Simulation summary

formula & case & functional & Wiberg bond order between the central Al and the leaving P & central Al atomic charge (IAO) [e] & intrinsic atomic orbital (IAO) charge of the departing phosphorus [e] & HOMO energy [eV] & LUMO level (possibly a diffuse orbital) [eV] \\
\hline
Al(OH)$_2$(H$_2$O)–PH$_2$ in an aqueous environment & reactant, before attack at the bond written as a dash & ωB97M-V/SMD//B3LYP-D4 & 0.81 & 1.37 & -0.38 & -8.719 & 0.568 \\